gas-phase reaction YCl₃ + HCOOH → Y(HCOO)Cl₂ + HCl by ωB97X-D3(BJ) => entropy change of the reaction at 298 K and 1 bar -23.9 J/(mol K), zero-point energy correction to the reaction enthalpy -11.3 kJ mol⁻¹
gas-phase reaction W(CO)5(PF3) → W(CO)5 + PF3 by PBE0-D3(BJ) (remark: this method missed its lab check) => entropy change of the reaction at 298 K and 1 bar 170 J/(mol K)